{"formula": "MgCdZnSe3", "sg": "P3m1", "case": "I substituting for Se (next to 1 Cd and 3 Mg), 1 in 12", "xc": "DFT (LDA)", "remark": "doubtful: it includes the strain energy of another functional's geometry", "substitution energy E_sub [eV]": 1.20}
{"formula": "Rh4Zn2SnSi", "sg": "P4/mmm", "case": "Sb substituting for Sn, 1 in 4", "xc": "PET-MAD-S 1.6 (machine-learned potential)", "substitution energy E_sub [eV]": 0.53}
{"formula": "InAl₇P₄As₄", "sg": "Pm", "case": "silicon replacing phosphorus (site 2 of 4), 1 of 16 replaced", "xc": "DFT (LDA)", "remark": "doubtful: it includes the strain energy of another functional's geometry", "substitution energy E_sub [eV]": 2.47}
{"formula": "SnGe2Si4", "sg": "P1", "case": "Sb substituting for Sn (next to 1 Ge, 1 Si and 2 Sn), 1 in 4", "xc": "DFT (r2SCAN)", "substitution energy E_sub [eV]": 0.48}
{"formula": "hexagonal CdS", "case": "rhenium replacing cadmium, 1 of 18 replaced", "xc": "SCAN+rVV10", "remark": "doubtful: it includes the strain energy of another functional's geometry", "substitution energy E_sub [eV]": 4.57}
{"formula": "CaGa₄O₇ (calcium gallium oxide)", "sg": "C2/c", "case": "phosphorus replacing oxygen (site 1 of 4), 1 of 14 replaced", "xc": "DFT (r2SCAN)", "substitution energy E_sub [eV]": 5.70}
{"formula": "ordered ZnS₀.₂Te₀.₈", "sg": "Cm", "case": "phosphorus replacing tellurium (site 2 of 2), 1 of 12 replaced", "xc": "WC", "remark": "doubtful: it includes the strain energy of another functional's geometry", "substitution energy E_sub [eV]": 0.85}
{"formula": "Ga3PAsSb", "sg": "Pm", "case": "Sn substituting for Ga (site 6 of 6), 1 in 12", "xc": "MS2", "remark": "doubtful: it includes the strain energy of another functional's geometry", "substitution energy E_sub [eV]": 1.34}